Calculated properties

Formula & Space group & Method & Result \\
\hline
BiCdS2Br & C2/m & r²SCAN & Bi 6s orbital occupancy per atom 1.9; centre of gravity of the occupied Bi 6s states with respect to the top of the valence band -9.86 eV; Bi 6p orbital occupancy per atom 2.2; Cd 4d orbital occupancy per atom 10; centre of gravity of the occupied Cd 4d states with respect to the top of the valence band -7.61 eV; S 3p orbital occupancy per atom 4.8 \\
BiPd2Mg & P4/mmm & r²SCAN & Pd 4d orbital occupancy per atom 9.5; palladium 4d band centre (filled states only, Fermi level at zero) -2.85 eV; Bi 6s orbital occupancy per atom 1.9; bismuth 6s band centre (filled states only, Fermi level at zero) -10.81 eV; Bi 6p orbital occupancy per atom 3.2; bismuth 6p band centre (filled states only, Fermi level at zero) -3.72 eV \\